Computed values

DFT-r2SCAN run on amorphous In-Ga-Zn oxide (In:Ga:Zn = 1:1:4), Zn atom (bonded to 4 O; 2.11 Å from the defect) at an O vacancy (charge +2; the missing O was bonded to 1 In, 1 Ga and 2 Zn; nearest metals Zn at 2.1 Å, Zn at 2.3 Å, Ga at 2.3 Å, In at 2.6 Å and Ga at 2.9 Å) (remark: such values missed their lab check; a learned potential made the glass) finished: ⁶⁷Zn NMR quadrupolar coupling parameter C_Q = 36.2 MHz, quadrupolar asymmetry parameter ηQ = 0.42
DFT-r2SCAN run on a-InZnO (In:Zn = 2:1), Zn atom (bonded to 4 O; 3.37 Å from the defect) at an O vacancy (charge +2; the missing O was bonded to 4 In; nearest metals In at 2.3 Å, In at 2.4 Å, In at 2.5 Å, In at 2.8 Å and Zn at 3.4 Å) (remark: such values missed their lab check; a learned potential made the glass; the sign means little, as η is near 1) finished: ⁶⁷Zn NMR quadrupolar coupling parameter C_Q = 23.6 MHz, quadrupolar asymmetry parameter ηQ = 0.91
DFT-r2SCAN run on a-InZnO (In:Zn = 1:5), Zn atom (bonded to 5 O; to 4 O without the defect; 3.31 Å from the defect) at interstitial H (charge -1; as a hydroxyl; nearest metals Zn at 2.5 Å, Zn at 2.6 Å, Zn at 2.6 Å, Zn at 2.7 Å and In at 2.7 Å) (remark: such values missed their lab check; a learned potential made the glass; it may ionize in a larger cell; metals trap two of the electrons, and in HSE06 such forms are almost never as stable as charge +1; includes a lasting rearrangement of the glass) finished: ⁶⁷Zn NMR quadrupolar coupling parameter C_Q = -18.0 MHz, quadrupolar asymmetry parameter ηQ = 0.42
HSE06 on r2SCAN geometries run on amorphous multicomponent oxide with In, Ga and Zn cations in a mole ratio of 5:1:3, Zn atom (bonded to 4 O; 3.54 Å from the defect) at an O vacancy holding one H (charge +1; as H on metal; the missing O was bonded to 3 In and 1 Zn; nearest metals Zn at 1.9 Å, In at 2.1 Å, In at 2.2 Å, In at 2.8 Å and Zn at 3.0 Å) (remark: such values missed their lab check; a learned potential made the glass) finished: ⁶⁷Zn NMR quadrupolar coupling parameter C_Q = 28.2 MHz